Simulation summary

Crystal, Space group, System, Functional, Remark, Result
titanium disilicide (TiSi2), Cmcm, "titanium atoms randomly occupying silicon lattice sites, 6.1 defects per 100 lattice sites, i.e. 9% of the Si sublattice, static lattice, directionally averaged", LDA + Kubo-Greenwood on PBEsol geometries, not checked against measurements, residual (zero-temperature) resistivity 185 micro-ohm cm; concentration-normalised residual resistivity of the defects 31 μΩ cm per % of sites
"8-cation-layer α-Al2O3(0001) slab (corundum, R-3c) in vacuum", -, "Miller indices referred to a 4.8 × 4.8 × 13.0 Å cell, 1 HCl adsorbed per 20 Å² surface cell on each side", r2SCAN+rVV10, not checked against measurements, "γ_surf (mean of both faces, relative to the crystal and free HCl at 0 K) 0.45 J/m2; E − E(bulk R-3c corundum + free HCl) at 0 K 67.9 meV per cation; adsorption energy per HCl relative to the bare film (negative if favorable) -2.080 eV"
gaseous hmds, -, name: bis(trimethylsilyl)aminyl radical, ωB97M-V without VV10//ωB97X-D3(BJ), not checked against measurements, static isotropic electronic polarizability α_iso 19.9 Å^3
4H-silicon carbide, P6_3mc, "O-H pair (O_C–H_i), 4H polytype, charge -1, C1 symmetry, local vibrational mode: the 2nd highest of 4, a bend or wag of H across its bonds to Si and Si", RPBE at r2SCAN's lattice, -, harmonic wavenumber 1316 cm⁻¹